Computed values

L10 MnPd (P4/mmm) (+5.4% shear strain between [100] and [001]) was studied in LAK, where its largest spin moment on one atom equals 4.114 μB. In the lab, unstrained MnPd (CuAuI type, P4/mmm) shows an ordered moment of 4.4 μB (for Mn, 298 K, neutron diffraction). TaTe₄ (tantalum tetratelluride) (P4/mcc, No. 124) was studied in r²SCAN (remark: doubtful: differences from other cells or methods may come from unequal k-meshes, smearings or other settings), where its elastic constant C44 equals 14.36 GPa. Within PBE, Co₃PtGeSi₃ (R3, No. 146) (+1.2% biaxial strain in the (0001) plane) is found to have a volume of 12.4 Å³/atom. Zn₅S₃SeTe (Imm2, No. 44) (-1% biaxial strain in the (001) plane) was studied in PBEsol, where its energy relative to the unstrained cell equals 1.281 meV/atom and its mean in-plane stress, positive in tension equals -0.864 GPa. Within PET-OMat-S (machine-learned potential), gallium aluminum antimonide (Ga₃AlSb₄) (R3m, No. 160) (+2% uniaxial strain along [0001], other dimensions held) is found to have an energy relative to the unstrained cell of 3.417 meV/atom and a uniaxial stress, positive in tension of 1.774 GPa. Within GW (G₀W₀@PBE), WMoSSe₃ (P3m1, No. 156) (+2% biaxial strain in the (0001) plane) is found to have a calculated band gap of 1.11 eV. PAsO₄ (Pnma, No. 62) was studied in r2SCAN+D3(BJ), where its longest distance from P to its first shell of neighbours equals 1.568 Å. the Sr-In compound SrIn₂ (P6₃/mmc, No. 194) (-2% uniaxial strain along [1-100]) was studied in PBE, where its mean transverse strain equals 0.572 %.